We ran HSE on FeAl (space group Imma) (at 6 GPa) (remark: doubtful: the cells may differ in a second way, such as a distortion that only some of them made, so their differences needn't come from the stated change) and found that its lowest Γ-point phonon frequency excluding acoustic modes (imaginary reported as negative) is 129.3 cm-1.
When ordered CdS0.6Te0.4 (space group I-4m2) is calculated with GGA-PBEsol, the lowest Γ-point phonon frequency excluding acoustic modes (imaginary reported as negative) is 27.07 cm-1.
When Cu2HgSnSTe2Se (space group Cm) is calculated with GGA-PBEsol, the lowest Γ-point phonon frequency excluding acoustic modes (imaginary reported as negative) is 33.89 cm-1.
When silver plumbite (space group C2/c) (biaxially strained by -1.2% in the (010) plane) is calculated with r²SCAN, the lowest Γ-point phonon frequency excluding acoustic modes (imaginary reported as negative) is 36.48 cm-1, the mean clamped-ion dielectric constant is 6.852 and the static refractive index n(0) averaged over directions is 2.618.
We ran r²SCAN on LaYZn2In2 (space group P-3m1) and found that its lowest Γ-point phonon frequency excluding acoustic modes (imaginary reported as negative) is -73.67 cm-1.
When MgZn5Te6 (space group P3m1) is calculated with r²SCAN, the lowest Γ-point phonon frequency excluding acoustic modes (imaginary reported as negative) is 23.93 cm-1, the average lattice thermal conductivity at 300 K is 11.81 W/(m·K), the lattice thermal conductivity perpendicular to the c axis at 300 K is 12.92 W/(m·K) and the direction-averaged lattice contribution to the thermal conductivity at 300 K with every element isotopically pure is 12.21 W/(m·K).
We ran PET-MAD-S 1.6 (machine-learned potential) on Ti2Ru3In (space group P4/mmm) and found that its lowest Γ-point phonon frequency excluding acoustic modes (imaginary reported as negative) is 92.37 cm-1.
We ran CHGNet 0.3.0 (machine-learned potential) on CrB-type yttrium monosilicide (uniaxial strain ∥ [010]: -1.5%) and found that its lowest Γ-point phonon frequency excluding acoustic modes (imaginary reported as negative) is 72.45 cm-1.
We ran WC on Hf2MoIn (space group P4/mmm) (at 6 GPa) and found that its lowest Γ-point phonon frequency excluding acoustic modes (imaginary reported as negative) is 98.31 cm-1.
When Ba2BiTaO6 (space group R-3) (biaxially strained by -2% in the (10-10) plane) is calculated with r²SCAN, the lowest Γ-point phonon frequency excluding acoustic modes (imaginary reported as negative) is 72.65 cm-1, the mean clamped-ion dielectric constant is 5.176 and the static refractive index n(0) averaged over directions is 2.275.
We ran PET-MAD-S 1.6 (machine-learned potential) on HfTaTi2N4 (space group Pmmm) and found that its lowest Γ-point phonon frequency excluding acoustic modes (imaginary reported as negative) is -148.9 cm-1.
When ordered In0.25Ga0.75P0.75Sb0.25 (space group P3m1) is calculated with SevenNet-0 (machine-learned potential), the lowest Γ-point phonon frequency excluding acoustic modes (imaginary reported as negative) is 37.72 cm-1.
When NbWS3Se (space group P3m1) is calculated with rVV10, the lowest Γ-point phonon frequency excluding acoustic modes (imaginary reported as negative) is 21.63 cm-1.
We ran GGA-PBEsol on stannite Cu2ZnSiTe4 (space group I-42m) and found that its lowest Γ-point phonon frequency excluding acoustic modes (imaginary reported as negative) is 52.22 cm-1.
When HfAgPtPd (space group Pmmm) is calculated with SevenNet-l3i5 (machine-learned potential) (remark: doubtful: it relaxed to a cell whose proportions differ from the given one's by over 8%), the lowest Γ-point phonon frequency excluding acoustic modes (imaginary reported as negative) is 68.18 cm-1.
We ran GGA-PBEsol on ScZnGaGe (space group Pmmm) and found that its lowest Γ-point phonon frequency excluding acoustic modes (imaginary reported as negative) is 108.4 cm-1.
When Ti2V2CN3 (space group Pm) is calculated with GGA-PBEsol, the lowest Γ-point phonon frequency excluding acoustic modes (imaginary reported as negative) is 146.2 cm-1.
When ZrMoSe3Te (space group P3m1) (strained +4.5% in shear between [1-100] and [0001]) is calculated with rVV10, the lowest Γ-point phonon frequency excluding acoustic modes (imaginary reported as negative) is 17.74 cm-1.
When Ag10PtAu (space group Fmmm) is calculated with r²SCAN, the lowest Γ-point phonon frequency excluding acoustic modes (imaginary reported as negative) is 42.93 cm-1.
When ScNb2Mn3 (space group P4/mmm) (at 8 GPa) is calculated with GGA-PBEsol, the lowest Γ-point phonon frequency excluding acoustic modes (imaginary reported as negative) is 88.37 cm-1.
We ran rVV10 on silicon diselenide (space group P-3m1) and found that its lowest Γ-point phonon frequency excluding acoustic modes (imaginary reported as negative) is 121.3 cm-1.
We ran PET-OMAD-S (machine-learned potential) on SbAsN6 (space group R3) and found that its lowest Γ-point phonon frequency excluding acoustic modes (imaginary reported as negative) is 161.0 cm-1.
When Ba2LaTaO6 (space group C2/m) (-3% (001) biaxial strain, out-of-plane dimension fixed) is calculated with r²SCAN, the lowest Γ-point phonon frequency excluding acoustic modes (imaginary reported as negative) is 88.30 cm-1, the mean clamped-ion dielectric constant is 4.375 and the static refractive index n(0) averaged over directions is 2.092.
When Heusler TiCu2Al (uniaxial strain ∥ [110]: -3%) is calculated with GGA-PBEsol, the lowest Γ-point phonon frequency excluding acoustic modes (imaginary reported as negative) is 139.7 cm-1.